Simulation summary

cubic cesium hexabromostannate(IV)
functional: PET-OMat-S (machine-learned potential)
formation enthalpy: -1.41 eV per atom

tetragonal WS<sub>3</sub> (tungsten(VI) sulfide) in #129
functional: LDA
remark: doubtful: it includes the strain energy of another functional's geometry
formation enthalpy: -0.16 eV per atom

trigonal Pb<sub>6</sub>SSe<sub>3</sub>Te<sub>2</sub> in #156
functional: PBEsol
formation enthalpy: -0.48 eV per atom

orthorhombic Cd<sub>2</sub>AgCCl in #74, Cm ordering
functional: r²SCAN+D3(BJ)-ATM
formation enthalpy: 0.16 eV per atom

orthorhombic VTi<sub>3</sub>Si<sub>4</sub> in #47
functional: PET-MAD-S 1.6 (machine-learned potential)
formation enthalpy: -0.47 eV per atom

monoclinic BiSbSeTe<sub>2</sub> in #12, C2/m ordered phase, 67% dissimilar pairs
functional: LAK
remark: doubtful: it includes the strain energy of another functional's geometry
formation enthalpy: -0.11 eV per atom

CuMnVF6 in P42nm
functional: LDA
remark: doubtful: it includes the strain energy of another functional's geometry
formation enthalpy: -2.23 eV per atom

HfSnSe3Te in P3m1
functional: PBE+D3(BJ)
formation enthalpy: -0.72 eV per atom

orthorhombic Cu<sub>3</sub>Co<sub>5</sub> in #42
functional: LDA
remark: doubtful: it includes the strain energy of another functional's geometry
formation enthalpy: 0.16 eV per atom

rhombohedral CuNa<sub>3</sub>I<sub>4</sub> in #166
functional: PBE+D3(BJ)
formation enthalpy: -1.23 eV per atom

tetragonal ZnHg<sub>2</sub>Se<sub>3</sub> in #119
functional: PBEsol
formation enthalpy: -0.34 eV per atom

rhombohedral ReSTe in #160
functional: SevenNet-l3i5 (machine-learned potential)
remark: doubtful: it includes the strain energy of another functional's geometry
formation enthalpy: -0.02 eV per atom

tetragonal Pb<sub>4</sub>CCl<sub>4</sub> in #139
functional: r2SCAN
formation enthalpy: -0.37 eV per atom

In2Sc3Al3N8 in Cm
functional: SevenNet-0 (machine-learned potential)
formation enthalpy: -1.09 eV per atom

monoclinic Al<sub>2</sub>Ga<sub>2</sub>EuO<sub>7</sub> in #15
functional: PBE+U
formation enthalpy: -2.95 eV per atom

tetragonal BiAsO<sub>4</sub> (bismuth orthoarsenate) in #88
functional: PBEsol
formation enthalpy: -1.39 eV per atom
observed: BiAsO4 (phase not stated): formation enthalpy -795.21 kJ/mol (298.15 K)

tetragonal Ge<sub>2</sub>SnTiO<sub>6</sub> in #123
functional: PBEsol
formation enthalpy: -1.54 eV per atom

monoclinic AlB<sub>2</sub>N<sub>3</sub> in #12
functional: LDA
remark: doubtful: it includes the strain energy of another functional's geometry
formation enthalpy: -1.37 eV per atom

Na6ZnGe2 in C2/m
functional: PET-OMAD-S (machine-learned potential)
formation enthalpy: -0.09 eV per atom

Ruddlesden–Popper Zr<sub>2</sub>Ba<sub>3</sub>O<sub>7</sub>
functional: PBE
formation enthalpy: -3.21 eV per atom

orthorhombic ordered Hf<sub>0.75</sub>Ti<sub>0.25</sub>O<sub>2</sub> in #65
functional: SCAN
remark: doubtful: it includes the strain energy of another functional's geometry
formation enthalpy: -3.65 eV per atom

tetragonal SnHf<sub>2</sub>Pb<sub>3</sub>O<sub>9</sub> in #99
functional: PBE
remark: doubtful: it includes the strain energy of another functional's geometry
formation enthalpy: -2.11 eV per atom

rhombohedral SnAl<sub>2</sub>SrO<sub>6</sub> in #155
functional: SevenNet-l3i5 (machine-learned potential)
formation enthalpy: -2.43 eV per atom

orthorhombic AlGaNAs in #26
functional: PET-OMat-S (machine-learned potential)
formation enthalpy: -0.45 eV per atom

tetragonal Sn<sub>2</sub>AgAu<sub>2</sub> in #141
functional: revTPSS
remark: doubtful: it includes the strain energy of another functional's geometry
formation enthalpy: -0.03 eV per atom

hexagonal HfLa<sub>2</sub>N<sub>2</sub>Se<sub>2</sub> in #187
functional: r²SCAN+rVV10
remark: doubtful: it includes the strain energy of another functional's geometry
formation enthalpy: -1.56 eV per atom

tetragonal TiSnCa<sub>2</sub>O<sub>6</sub> in #123
functional: PBE
formation enthalpy: -2.58 eV per atom

CdZnS2 in R3m
functional: PET-OMat-S+D3(BJ) (machine-learned potential)
formation enthalpy: -0.75 eV per atom

rhombohedral Ni<sub>2</sub>RhFe in #166
functional: PBEsol
remark: doubtful
formation enthalpy: 0.06 eV per atom

cubic FePd (iron palladium) in #221
functional: PET-OMat-S (machine-learned potential)
remark: not the ground state
formation enthalpy: 0.06 eV per atom

CaCu5-type SrCu5 in P6/mmm
functional: PET-OMAD-S (machine-learned potential)
formation enthalpy: -0.04 eV per atom

SrAu2As2 in P4/nmm
functional: SCAN
remark: doubtful: it includes the strain energy of another functional's geometry
formation enthalpy: -0.64 eV per atom